Computed values

According to DFT (PBEsol), RuIr [P6̄m2] has a heat of formation of -0.03 eV/atom. According to DFT (PBEsol), Zn₃B₂Ge₃C₂ [P6̄m2] has a heat of formation of 0.67 eV/atom. At the PET-OMat-S (machine-learned potential) level, C14 TiCr₂ [P6₃/mmc] shows a heat of formation of -0.09 eV/atom. At the DFT (PBEsol) level, ordered Ta₀.₅Nb₀.₅O₂ [Cmmm] shows a heat of formation of -2.65 eV/atom.